Computed values

Hf2Zr2TiN5 [R-3m]; PBEsol; density of states within about 0.4 eV of the Fermi energy 0.341 states/eV per atom
rhombohedral elemental antimony, (0001) surface, 3.7 Å thick film; LDA (remark: doubtful: it includes the strain energy of another functional's geometry); E_surf 0.34 J m⁻²